Q: What does r2SCAN+rVV10 give for free-standing wz-GaN(0001) (bulk space group P6_3mc, thickness of 5 cation layers) (clean slab) (remark: not checked against measurements; includes the effect of the field from its faces' net charge; it may have no barrier to the lower form; only metastable)?
A: The excess stress per face along the cell's 3.19 Å edge (positive if tensile) is -3.21 N/m, the excess stress per face perpendicular to the cell's 3.19 Å edge (positive if tensile) is -3.13 N/m and the magnitude of the shear excess stress per face along the cell's 3.19 Å edge is 0.07 N/m.